one-shot HSE06 on r²SCAN+rVV10 orbitals and geometries predicts that a vacuum-separated HfO₂ (011) slab containing 8 cation planes and constructed from the non-centrosymmetric orthorhombic structure (space group Pca2_1) (c as polar axis, N and F replacing O on the (+) and (−) surfaces respectively, 1 each per 37 Å² cell) (remark: not checked against measurements; rough, as the bare film leaves this phase) has an energy change from the bare film (per pair of charges put on the faces, taking up HF and NH3 and giving off H2O, negative if favorable) of 1.769 eV.